First-principles data

compound & symmetry & case & observed & method & computed band gap E$_{g}$ [eV] \\
\hline
MgNi2Ga & Fm-3m & - & - & r2SCAN+rVV10 & 0.0 \\
MnCo$_{4}$Ni$_{4}$ & I4/mmm & - & - & HSE06 hybrid DFT & 0.0 \\
Sn$_{3}$Pb$_{3}$S$_{2}$Te$_{4}$ & Pm & ε_[100] = +1%, uniaxial & - & DFT (PBEsol) & 0.0 \\
NiAs-type AlAs & - & ε_[0001] = -2%, uniaxial & unstrained AlAs (F-43m): band gap 2.16 eV (298 K) & HSE06 hybrid DFT & 0.0 \\
BaCdCu$_{2}$P$_{2}$ & P$\bar{3}$m1 & - & - & OFR2 & 0.0 \\
Sn$_{4}$Si$_{2}$TeSe & P$\bar{6}$m2 & - & - & HSE12 & 0.0 \\
SbNS$_{2}$Cl$_{6}$ & Immm & at 6 gigapascals & - & HSE06+D3 & 2.2 \\
InVO$_{4}$ & I4$_{1}$/a & at the lattice parameters of ScVO$_{4}$ & - & HSE06 hybrid DFT & 3.3 \\
AgKIn$_{2}$O$_{2}$ & Cm & - & - & DFT (PBEsol) & 0.0 \\
MnWP$_{2}$ & P6$_{3}$/mmc & - & - & HSE03 & 0.0 \\
C18H8N4O2 & C2/m & - & - & optB86b-vdW & 1.4 \\
CrMoC$_{2}$ & P$\bar{6}$m2 & - & - & HSEsol & 0.0 \\